DFT results

Crystal; Space group; System; Method; Computed smallest direct gap [eV]
monoclinic Mg₂CdCaSe₄; Cm; +3% equibiaxial strain in (001); DFT-r2SCAN; 2.285
monoclinic ordered In₀.₂₅Al₀.₇₅P; Pm; at 0.5 GPa; GLLB-SC; 2.864